DFT results

With r2SCAN meta-GGA, we obtain for CrTiSi4 in P2, #3 an elastic constant C44 of 126 GPa, an elastic constant C55 of 153 GPa, an elastic constant C66 of 131 GPa, an elastic constant C15 of -5.3 GPa, an elastic constant C25 of 1.0 GPa and an elastic constant C35 of -3.0 GPa. With r2SCAN+rVV10, we obtain for C6H6MnO6S in Pnma an elastic constant C11 of 25.8 GPa, an elastic constant C12 of 22.8 GPa, an elastic constant C13 of 18.7 GPa, an elastic constant C22 of 112 GPa, an elastic constant C23 of 25.9 GPa and an elastic constant C33 of 34.1 GPa.